Simulation summary

Compound  Symmetry  Case  Method  Remark  Result
HfCl4  P2/c  [100] axis strained uniaxially by +2%  PBE+D3(BJ)  -  distance from chlorine to the furthest atom in its first coordination sphere 2.645 Å; strain averaged over the two transverse directions -0.575 %
W2NCl8  P-1  ε_biax = +2% in the (001) plane  rev-vdW-DF2  -  distance from chlorine to the furthest atom in its first coordination sphere 2.634 Å; lattice strain Δd/d_0 of the (001) planes -0.527 %
ZnNiN2Cl2  Amm2  under 6 GPa pressure  rev-vdW-DF2  -  distance from chlorine to the furthest atom in its first coordination sphere 2.288 Å; (V − V_0)/V_0 -10.23 %
Ce2Cl3Br3  Pm  -3.6% uniaxial strain along [010]  DFT-PBE  -  distance from chlorine to the furthest atom in its first coordination sphere 3.647 Å; strain averaged over the two transverse directions 2.380 %
BeBrCl  Ima2  +2% uniaxial strain along [001]  r2SCAN+D3(BJ)  -  distance from chlorine to the furthest atom in its first coordination sphere 2.025 Å; strain averaged over the two transverse directions -0.538 %
Pb2Cs2Cl3Br3  Pmmm  -  DFT-PBEsol  -  distance from chlorine to the furthest atom in its first coordination sphere 2.795 Å
Re2O4Cl5  P1  ε_biax = +1.5% in the (001) plane  r2SCAN+rVV10  -  distance from chlorine to the furthest atom in its first coordination sphere 2.303 Å; lattice strain Δd/d_0 of the (001) planes -1.044 %
orthorhombic CaCl2  Pnnm  ε_biax = +1% in the (100) plane  DFT-PBEsol  -  distance from chlorine to the furthest atom in its first coordination sphere 2.725 Å; lattice strain Δd/d_0 of the (100) planes -1.160 %
Ga2AsCl  Pmn21  ε_biax = +2% in the (001) plane  DFT-PBEsol  -  distance from chlorine to the furthest atom in its first coordination sphere 2.589 Å; lattice strain Δd/d_0 of the (001) planes -1.957 %
GeSiAs2Cl2  C2  +0.75% biaxial strain in the (001) plane  PBE+D3(BJ)  -  distance from chlorine to the furthest atom in its first coordination sphere 2.093 Å; lattice strain Δd/d_0 of the (001) planes -0.887 %
PbBiO2Cl  Cmcm  -  DFT-PBEsol  -  distance from chlorine to the furthest atom in its first coordination sphere 3.668 Å
MnCl2  C2/m  ε_biax = -3.6% in the (001) plane  rVV10  -  distance from chlorine to the furthest atom in its first coordination sphere 2.526 Å; lattice strain Δd/d_0 of the (001) planes 2.887 %
Cs2HgGeCl6  Amm2  +0.75% uniaxial strain along [001]  DFT-PBEsol  -  distance from chlorine to the furthest atom in its first coordination sphere 2.662 Å; strain averaged over the two transverse directions -0.203 %
VInP2Cl2  Pm  ε_biax = +1% in the (100) plane  rev-vdW-DF2  -  distance from chlorine to the furthest atom in its first coordination sphere 2.541 Å; lattice strain Δd/d_0 of the (100) planes -1.377 %
BaPCl  Cc  ε_biax = -3% in the (001) plane  DFT-r2SCAN  -  distance from chlorine to the furthest atom in its first coordination sphere 2.245 Å; lattice strain Δd/d_0 of the (001) planes 2.697 %
ScAuCl4  C2/m  under 3 GPa pressure  PBE+D3(BJ)  -  distance from chlorine to the furthest atom in its first coordination sphere 2.620 Å; (V − V_0)/V_0 -14.26 %
Cs3RbCl4  Cmmm  -1% uniaxial strain along [010]  DFT-PBE  -  distance from chlorine to the furthest atom in its first coordination sphere 4.268 Å; strain averaged over the two transverse directions 0.148 %
Ca2Br3Cl  Pm  [001] axis strained uniaxially by +1.2%  DFT-r2SCAN  -  distance from chlorine to the furthest atom in its first coordination sphere 2.771 Å; strain averaged over the two transverse directions -0.502 %
AgLi3Cl3Br  I4mm  [110] axis strained uniaxially by +1%  DFT-PBE  doubtful  distance from chlorine to the furthest atom in its first coordination sphere 2.836 Å
PbSiCl6  C2  [100] axis strained uniaxially by -2.4%  PBE+D3(BJ)  -  distance from chlorine to the furthest atom in its first coordination sphere 2.261 Å; strain averaged over the two transverse directions 0.824 %
AlCl3  C2/m  ε_biax = +2% in the (001) plane  PBE+D3(BJ)  -  distance from chlorine to the furthest atom in its first coordination sphere 2.345 Å; lattice strain Δd/d_0 of the (001) planes -0.531 %
Cs4ClBr3  Cmmm  -  DFT-PBE  -  distance from chlorine to the furthest atom in its first coordination sphere 3.713 Å
Li3Na3Cl4I2  P2/m  ε_biax = -1.5% in the (100) plane  DFT-PBEsol  -  distance from chlorine to the furthest atom in its first coordination sphere 2.857 Å; lattice strain Δd/d_0 of the (100) planes 1.072 %
MgCaCl4  C2/m  [010] axis strained uniaxially by +2%  PBE+D3(BJ)  -  distance from chlorine to the furthest atom in its first coordination sphere 2.731 Å; strain averaged over the two transverse directions -0.566 %